In3Ga3Se2STe3, sheet | PBEsol (remark: doubtful: the cell and its end members may not have kept one structure) | mixing energy relative to isostructural InGaSeTe and InGaSTe sheets: -1.801 meV/atom